Calculated properties

adsorbate-free monoclinic HfO₂(1̄11) surface, ordered monolayer of the carboxylic acid C8H8O2 (R-COOH → RCOO* + H*, R = benzyl, H* on a surface anion) | optB88-vdW on rev-vdW-DF2 geometries (remark: not checked against measurements; a small difference, which magnifies errors) | reaction energy per added molecule (on going from 2.29 to 4.58 per nm², negative if favourable) -1.8 eV
clean Ta(110), ordered monolayer of the phosphonic acid C4H11O3P (R-PO(OH)2 → RPO3* + H2, R = butyl) | optB88-vdW on rev-vdW-DF2 geometries (remark: not checked against measurements; a small difference, which magnifies errors) | reaction energy per added molecule (on going from 3.72 to 4.35 per nm², negative if favourable) -3.2 eV | reaction energy per added molecule (on going from 4.35 to 5.21 per nm², negative if favourable) -2.3 eV
clean Pd(111), ordered monolayer of the amine C6H7N (R-NH2 → RNH2*, R = phenyl) | optB88-vdW on rev-vdW-DF2 geometries (remark: not checked against measurements; r2SCAN+rVV10's magnetism here may be an artefact; a small difference, which magnifies errors; at one density or more, not every molecule is bonded to the surface; at one density or more, without spin, though the layer may be magnetic) | reaction energy per added molecule (on going from 4.36 to 5.09 per nm², negative if favourable) -0.4 eV
clean Rh(111), ordered monolayer of the phosphonic acid C10H6F17O3P (R-PO(OH)2 → RPO3* + H2, R = 1H,1H,2H,2H-perfluorodecyl) | optB88-vdW on rev-vdW-DF2 geometries (remark: not checked against measurements; a small difference, which magnifies errors) | reaction energy per added molecule (on going from 2.30 to 2.68 per nm², negative if favourable) -2.6 eV | reaction energy per added molecule (on going from 2.68 to 3.22 per nm², negative if favourable) -2.4 eV
hydroxylated wurtzite ZnO(0001), with 5.6 bridging OH per nm², ordered monolayer of the aminosilane C16H37NSi (O-H* + R-SiMe2(NMe2) → O-SiMe2R* + HNMe2, R = dodecyl) | optB88-vdW on rev-vdW-DF2 geometries (remark: not checked against measurements; the polar slab has an unscreened field; a small difference, which magnifies errors) | reaction energy per added molecule (on going from 2.22 to 2.77 per nm², negative if favourable) -2.5 eV
rutile GeO₂, clean (110) surface, ordered monolayer of the alcohol C12H26O (R-OH → RO* + H*, R = dodecyl, H* on a surface anion) | BEEF-vdW on rev-vdW-DF2 geometries (remark: not checked against measurements; sensitive to the slab's thickness; a small difference, which magnifies errors; at one density or more, protons moved, so the layer isn't quite the equation's product) | reaction energy per added molecule (on going from 2.80 to 3.74 per nm², negative if favourable) -1.9 eV | reaction energy per added molecule (on going from 3.74 to 4.20 per nm², negative if favourable) 1.1 eV
clean W(110), ordered monolayer of the phosphonic acid C11H23O3P (R-PO(OH)2 → RPO3H* + ½ H2, R = undec-10-enyl) | optB88-vdW on rev-vdW-DF2 geometries (remark: not checked against measurements; a small difference, which magnifies errors) | reaction energy per added molecule (on going from 3.54 to 4.04 per nm², negative if favourable) -4.1 eV | reaction energy per added molecule (on going from 4.04 to 4.72 per nm², negative if favourable) -5.2 eV
adsorbate-free monoclinic WO₃(001) surface, ordered monolayer of the phosphonic acid C7H9O3P (R-PO(OH)2 → RPO3H* + H*, R = benzyl, H* on a surface anion) | optB88-vdW on rev-vdW-DF2 geometries (remark: not checked against measurements; a small difference, which magnifies errors; at one density or more, protons moved, so the layer isn't quite the equation's product) | reaction energy per added molecule (on going from 1.84 to 3.69 per nm², negative if favourable) -2.7 eV
clean Cu(110), ordered monolayer of the carboxylic acid C13H26O2 (R-COOH → RCOO* + ½ H2, R = dodecyl) | optB88-vdW on rev-vdW-DF2 geometries (remark: not checked against measurements; a thicker slab binds a little more weakly; a small difference, which magnifies errors) | reaction energy per added molecule (on going from 3.72 to 4.46 per nm², negative if favourable) -2.8 eV | reaction energy per added molecule (on going from 4.46 to 5.58 per nm², negative if favourable) -2.5 eV
bare (110) surface of NiAl, ordered monolayer of the phosphonic acid C11H23O3P (R-PO(OH)2 → RPO3H* + ½ H2, R = undec-10-enyl) | optB88-vdW on rev-vdW-DF2 geometries (remark: not checked against measurements; a small difference, which magnifies errors) | reaction energy per added molecule (on going from 3.46 to 4.33 per nm², negative if favourable) -4.3 eV
clean Co(0001), ordered monolayer of the thiol C11H22S (R-SH → RS* + ½ H2, R = undec-10-enyl) | BEEF-vdW on rev-vdW-DF2 geometries (remark: not checked against measurements; a small difference, which magnifies errors) | reaction energy per added molecule (on going from 3.81 to 4.76 per nm², negative if favourable) -1.6 eV | reaction energy per added molecule (on going from 4.76 to 5.44 per nm², negative if favourable) -2.0 eV
bare (100) surface of TiC, ordered monolayer of the amine C4H11N (R-NH2 → RNH2*, R = butyl) | rev-vdW-DF2 (remark: not checked against measurements; a small difference, which magnifies errors) | reaction energy per added molecule (on going from 3.57 to 4.29 per nm², negative if favourable) -0.8 eV | reaction energy per added molecule (on going from 4.29 to 5.36 per nm², negative if favourable) -0.9 eV